| Compound | Symmetry | Case | Method | Result |
|---|---|---|---|---|
| orthorhombic ordered HgTe$_{0.75}$Se$_{0.25}$ | Pmn2$_1$ | - | Boltzmann equation in r²SCAN+rVV10 | average frequency-normalised phonon linewidth at 300 K (Boltzmann transport, r2SCAN) 17.52 % |
| tetragonal neodymium lead oxide Nd$_2$PbO | I-42d | temperature: 300, grain: 20 | Boltzmann equation in r²SCAN | average frequency-normalised phonon linewidth at 300 K (Boltzmann transport, r2SCAN) 5.48 %; relative coherence contribution to the lattice thermal conductivity at 300 K (BTE, r2SCAN) 17.32 % |
| trigonal bismuth indium telluride BiIn$_3$Te$_2$ | P-3m1 | temperature: 300, grain: 20 | Boltzmann equation in r²SCAN+rVV10 | average frequency-normalised phonon linewidth at 300 K (Boltzmann transport, r2SCAN) 3.50 % |
| hexagonal K$_3$Se$_2$S | P-62m | - | Boltzmann equation in r²SCAN | average frequency-normalised phonon linewidth at 300 K (Boltzmann transport, r2SCAN) 5.93 % |
| monoclinic calcium lead uranium oxide CaPb$_2$UO$_6$ | P2$_1$/c | - | Boltzmann equation in r²SCAN | average frequency-normalised phonon linewidth at 300 K (Boltzmann transport, r2SCAN) 15.75 % |
| rhombohedral lead cadmium selenide Pb$_3$CdSe$_4$ | R-3m | - | Boltzmann equation in r²SCAN+rVV10 | average frequency-normalised phonon linewidth at 300 K (Boltzmann transport, r2SCAN) 8.75 % |
| trirutile WCr$_2$O$_6$ | - | temperature: 300, grain: 50 | Boltzmann equation in r²SCAN | average frequency-normalised phonon linewidth at 300 K (Boltzmann transport, r2SCAN) 0.93 %; relative coherence contribution to the lattice thermal conductivity at 300 K (BTE, r2SCAN) 1.64 % |
| cubic ordered HgSe$_{0.75}$S$_{0.25}$ | P-43m | temperature: 300, grain: 20 | Boltzmann equation in r²SCAN+rVV10 | average frequency-normalised phonon linewidth at 300 K (Boltzmann transport, r2SCAN) 29.20 % |